Calculated properties

When a sheet of BiNbS2Se2 (Pm) (1 layer) is calculated with PET-OMat-S+D3(BJ) (machine-learned potential), the cleavage energy is 0.4 J/m2.
We ran PBE on the (110) surface plane of full-Heusler MnNi2Sn (6.3 Å slab) and found that its density of states within about 0.2 eV of the Fermi level is 0.571 states/eV per atom, its spin polarisation near the Fermi level is -13.35 % and its largest spin moment on one atom is 4.189 μB.
When a neutral selenium-on-platinum antisite in 1T-platinum diselenide (P-3m1) ((0001)-oriented, in-plane biaxial strain of +1.5%, supercell size 27 atoms) is calculated with GFN1-xTB (tight binding) (remark: doubtful: the average over energy may be far from the value at the Fermi level itself, and can even change the other way), the density of states within about 0.4 eV of the Fermi level is 0.294 states/eV per atom.
When the (11-20) surface plane of InGaSb2 (P3m1) (8.9 Å slab) is calculated with PBE, the electron affinity is 3.6 eV.
We ran r2SCAN on the (100) surface plane of BaMgSi (P4/nmm) (11.5 Å slab) and found that its mean distance to the nearest neighbour is 2.938 Å, its distance between the film's outermost nuclei is 9.434 Å and its shortest distance between two atoms is 2.642 Å.
When gold substituting for platinum in Cr3Si-type Nb3Pt (1/8 substitution) is calculated with PBE (remark: doubtful: it includes the strain energy of another functional's geometry), the substitution energy is 1.2 eV.
When CsSr2AsCl2 (P-6m2) is calculated with HSE06, the calculated widest gap near the Fermi level is 1.134 eV and the calculated gap between filled and empty levels is 1.134 eV.
When the (11-20) surface plane of FeMo2 (P-3m1) (8.7 Å slab) is calculated with PBEsol, the net magnetic moment is 0.8 μB/atom.
We ran PBEsol on the (100) surface of TiNbGe2Si2 (C2) (6.4 Å film) and found that its calculated band gap is 0.0 eV.
We ran PBEsol on the (110) surface of Heusler VMn2Al (Fm-3m) (10.1 Å film) (remark: doubtful) and found that its surface energy is 2.8 J/m2.
We ran BLYP on the (311) surface plane of face-centered cubic rhodium (6.8 Å slab) and found that its density of states within about 0.2 eV of the Fermi level is 1.978 states/eV per atom.
When tungsten substituting for molybdenum in MoGeSi (I4mm) (1/9 substitution) is calculated with PBEsol, the lattice constant a is 3.247 Å, the lattice constant c is 8.012 Å, the mean distance from the doped site to its 10 nearest neighbours is 2.656 Å and the change in volume per atom is 0.091 %.
We ran PBE0 on GeCr2SiTe6 (R3) and found that its largest spin moment on one atom is 3.341 μB.
When the (110) surface of TiAuAg2 (P4/mmm) (9.5 Å film) is calculated with PBEsol, the density of states within about 0.2 eV of the Fermi level is 0.715 states/eV per atom, the spin polarisation near the Fermi level is 16.40 % and the largest spin moment on one atom is 0.969 μB.
When the (11-20) surface plane of silver bismuth sulfide (R-3m) (6.0 Å slab) is calculated with PBE (remark: doubtful: it includes the strain energy of another functional's geometry), the surface energy is 0.5 J/m2.
When the (110) surface plane of L10 titanium aluminide (9.9 Å slab) is calculated with PBEsol, the mean distance to the nearest neighbour is 2.763 Å, the distance between the film's outermost nuclei is 7.844 Å and the shortest distance between two atoms is 2.751 Å.